DFT results

| Formula | Space group | Method | Remark | ΔH_f [eV per atom] |
|---|---|---|---|---|
| tetragonal CsBrF | I4/mmm | DFT (LDA) | - | -2.10 |
| BaHfAs2O8 | P-3 | DFT (PBEsol) | - | -2.28 |
| monoclinic Si2Se3S | C2 | PET-OMAD-S+D3(BJ) (machine-learned potential) | doubtful: it relaxed to a cell whose proportions differ from the given one's by over 8% | -0.47 |
| GaAlB2N4 | Amm2 | DFT (r2SCAN) | - | -0.92 |
| trigonal BaCaAu2P2 | P-3m1 | DFT (PBEsol) | - | -0.93 |
| tetragonal HfAu4Al3 | P4/mmm | MS-B86bl | - | -0.52 |
| LiPdGa2 | Fm-3m | hybrid DFT (HSE06) | doubtful: it includes the strain energy of another functional's geometry | -0.61 |
| YHfN2 | R-3m | DFT (PBEsol) | - | -1.93 |
| monoclinic Ca2ZnCdSi2 | C2/m | PET-MAD-S 1.6 (machine-learned potential) | - | -0.46 |
| tetragonal cobalt digermanide (CoGe2) | I4/mcm | hybrid DFT (HSE06) | doubtful: it includes the strain energy of another functional's geometry | 0.11 |
| tetragonal WRh2Cu | I4/mmm | r2SCAN+SOC | - | -0.16 |
| Ta2CoRu5 | I4/mmm | DFT (PBEsol) | - | -0.18 |
| Zr2Ta3Ir | R-3m | MACE-MPA-0 (machine-learned potential) | - | -0.29 |
| tetragonal RbCuSe | I4/mmm | hybrid DFT (HSE06) | doubtful: it includes the strain energy of another functional's geometry | -0.79 |
| CsCu2Cl2I | P21/m | DFT (r2SCAN) | - | -1.10 |
| tetragonal MgScNO | P4/mmm | r2SCAN+rVV10 | - | -2.61 |
| cubic NaCdBi | F-43m | SCAN+rVV10 | - | -0.29 |
| tetragonal CaNiGeSi2 | I4mm | SCAN | doubtful: it includes the strain energy of another functional's geometry | -0.48 |
| tetragonal ScZrPd6 | P4/mmm | optB86b-vdW | doubtful: it includes the strain energy of another functional's geometry | -0.88 |
| In2Ga2TeSe2S | Cm | vdW-DF3-opt1 | doubtful: it includes the strain energy of another functional's geometry | -0.47 |
| tetragonal TiVC | I-42d | DFT (LDA) | - | -0.60 |
| orthorhombic Bi4O4TeS | Cmmm | DFT (r2SCAN) | - | -0.98 |
| Ta2W2Cu | I4/mmm | optB86b-vdW | - | 0.07 |
| trigonal WTiSi3C5 | P3m1 | LAK | - | 0.03 |
| orthorhombic Ta6MoRh | Cmmm | r2SCAN+SOC | - | -0.20 |
| RuPdAl2 | Fm-3m | RPA@r2SCAN | - | -0.81 |
| rhombohedral sodium trichlorostannate (NaSnCl3) | R3c | DFT (PBEsol) | - | -1.37 |
| cubic CrPdNi4 | F-43m | MS-PBEl | not the ground state | 0.09 |
| RuCuAl4 | R-3m | DFT (PBEsol) | - | -0.24 |
| monoclinic Ti2TaMoC4 | P2/m | optB88-vdW | - | -0.72 |
| tetragonal In5GaAs6 | P-4m2 | PET-MAD-S 1.6 (machine-learned potential) | - | -0.38 |
| orthorhombic Ba2GaSn | Amm2 | SevenNet-l3i5 (machine-learned potential) | - | -0.59 |